First-principles data

K2AgAs (Cmcm) by r²SCAN+rVV10 -> mean Bader charge (K) 0.74 e, mean Bader charge (Ag) -0.26 e, mean Bader charge (As) -1.23 e
YRh2Sn (Fm-3m) by r²SCAN -> colour CIELAB (L*) 70, colour CIELAB (a*) 6, colour CIELAB (b*) -5, colour CIELAB (C*) 7
YPt4Au8 (I4/mmm) by r²SCAN -> energy of formation -0.2 eV per atom
V3Ir5 (Cmmm) by r²SCAN -> states at the Fermi level 0.56 per eV per atom
CrRh6In5 (Cmmm) by r²SCAN (remark: metallic, and in good metals electrons carry most of the heat) -> bulk over shear modulus 2.45, longitudinal sound speed 4.98 km/s, transverse sound speed 2.56 km/s, mean sound speed 2.87 km/s, Debye temperature 338 K, minimum lattice thermal conductivity 0.88 W/(m K)
PuBr2Cl2 (Cmmm) by r²SCAN+rVV10 -> site moments (Pu) 3.91 μB, site moments (Br) -0.05 μB, site moments (Cl) -0.08 μB
YNi4Ag (F-43m) by r²SCAN -> Curie temperature 191 K, mean field temperature 250 K, Curie Weiss temperature 250 K, magnon bandwidth 548 meV
Pd4AuZn5 (P4/mmm) by r²SCAN -> elastic constant (C11) 215 GPa, elastic constant (C12) 113 GPa, elastic constant (C13) 142 GPa, elastic constant (C33) 169 GPa, elastic constant (C44) 72.0 GPa, elastic constant (C66) 52.9 GPa
Sc6Sn2CO (Fm-3m), 119Sn Mössbauer spectrum by r²SCAN -> isomer shift against CaSnO3 or SnO2 (Sn) 1.57 mm/s, quadrupole splitting (Sn) 0.00 mm/s
K3In3RuO8 (R-3m) by r²SCAN -> site moments (Ru) 1.25 μB
lead monoselenide (Cm) by r²SCAN+rVV10 -> electron density of states mass 0.60 m_e, effective density of conduction states at 300 K 1.2e+19 per cm³, distance to the next conduction band 0.48 eV, hole mass 0.52 m_e, hole density of states mass 2.4 m_e, effective density of valence states at 300 K 9.3e+19 per cm³ [observed: PbSe (Fm-3m): hole mass = 0.34 m_e (weighted average)]
Ca2MgMn2O8·2H2O (P-1) by r²SCAN+U -> energy above hull 70 meV/atom, density 3.20 g/cm³
Cu5Au4Al (P-1) by r²SCAN -> mean Bader basin volume (Cu) 11.6 Å³, mean Bader basin volume (Au) 19.4 Å³, mean Bader basin volume (Al) 6.7 Å³
Ni2VSe4 (C2/m) by HSE -> calculated band gap 0.0 eV
strontium metavanadate (Pnma) by r²SCAN -> bulk over shear modulus 1.86, longitudinal sound speed 5.86 km/s, transverse sound speed 3.28 km/s, mean sound speed 3.65 km/s, Debye temperature 469 K, minimum lattice thermal conductivity 1.3 W/(m K)
La2ScPd4Sb3 (P-4m2) by r²SCAN -> unscreened plasma energy of free electrons 2.35 eV, least unscreened plasma energy over polarisations 1.57 eV, lowest plasmon 12.88 eV, sunlight absorbed by an opaque piece 51 %, daylight through a 10 nm film 32 %, width of hyperbolic range 0.00 eV
Ni2FeTe2 (P21/m) by r²SCAN -> net moment 0.6 μB per atom
LaIrCu4 (Cmmm) by r²SCAN -> electrons per atom (filled shells, La 5d) 2.3, band centre from the Fermi level (filled shells, La 5d) -3.21 eV, electrons per atom (filled shells, La 4f) 0.2, band centre from the Fermi level (filled shells, La 4f) -2.27 eV, electrons per atom (filled shells, Ir 5d) 8.2, band centre from the Fermi level (filled shells, Ir 5d) -2.48 eV
(NO2)BF4 (P21/c) by r²SCAN+rVV10 -> mean Bader charge (B) 2.52 e, mean Bader charge (N) 1.07 e, mean Bader charge (O) -0.09 e, mean Bader charge (F) -0.85 e
ScCoRuAl (F-43m) by r²SCAN -> elastic constant (C11) 235 GPa, elastic constant (C12) 79.1 GPa, elastic constant (C44) 61.3 GPa
Cr3MoSe8 (Pm) by r²SCAN+rVV10 -> electrons per atom (filled shells, Cr 3d) 5.0, band centre from the Fermi level (filled shells, Cr 3d) -2.29 eV, electrons per atom (filled shells, Mo 4d) 5.2, band centre from the Fermi level (filled shells, Mo 4d) -2.93 eV, electrons per atom (filled shells, Se 4p) 4.3, band centre from the Fermi level (filled shells, Se 4p) -3.20 eV
NaGa3O2F6 (P-3m1) by r²SCAN -> electron density of states mass 0.52 m_e, effective density of conduction states at 300 K 9.4e+18 per cm³, distance to the next conduction band 3.76 eV, hole mass 14 m_e, hole density of states mass 18 m_e, effective density of valence states at 300 K 1.9e+21 per cm³
PbCrOsO6 (P312), 189Os Mössbauer effect by r²SCAN -> isomer shift against a source of ¹⁸⁹Ir (Os) -1.26 mm/s
CaNi4As3 (P4/mmm) by r²SCAN -> nearest neighbours (Ni–As) 2.32 Å, nearest neighbours (Ca–As) 3.11 Å